Calculated properties

## aminated m-HfO2(001) with 3.8 bridging NH2/nm² and 3.8 bridging OH/nm², surface N atom (bonded to 2 H, and to O of the adsorbate; donating an H bond to O; 2.0 Å above the adsorbate-free surface's top heavy atom) beside reacted O3 (split into HO2 (with H from the slab, on Hf) and H2NO (with NH2 from the slab, with no bond to the surface)), coverage 0.95 per nm²
HSE06 ΔSCF on r2SCAN+rVV10 geometries results
remark: its lab check passed, but had no case like this; the surface is metastable, as it has a lower form; other products may be lower; less sure, as electrons probably drifted into a level that the hole pulls down
BE(N 1s) relative to E_vac of the surface prior to adsorption (single-line experimental calibration): 407.29 eV

## As vacancy near the interface of Al0.25Ga0.75As strained in-plane to the GaAs(001) lattice, 9.2 Å into the GaAs from interface 1, at a site bonded to 4 Ga
HSE06 results
remark: one site in one model; a metastable level; the defect moves or rebonds away from this site; not converged with the cell's size; this method missed its lab check
E(-1/-2) − EV, with EV of GaAs: 1.18 eV
E_CBM(GaAs) − ε(-1/-2): 0.07 eV
E(-1/-2) − EV, with EV of Al0.25Ga0.75As: 1.32 eV
E_CBM(Al0.25Ga0.75As) − ε(-1/-2): 0.25 eV
E(-2/-3) − EV, with EV of GaAs: 0.72 eV
E_CBM(GaAs) − ε(-2/-3): 0.53 eV